Compound & Space group & Case & Method & Remark & Result \\
\hline
Co2 Hf3 Ta2 & C2/m & under 4 GPa & r²SCAN & - & a-axis lattice constant 10.75 Å; length of lattice vector b 3.062 Å; c-axis lattice parameter 7.962 Å; mass density 14.20 g/cm3; average nearest-neighbor distance ⟨d$_{NN}$⟩ 2.535 Å; minimum first-shell distance around Hf 2.517 Å \\
CS2 & Pnma & - & rev-vdW-DF2 & doubtful & CBM effective mass 1.65 m0 \\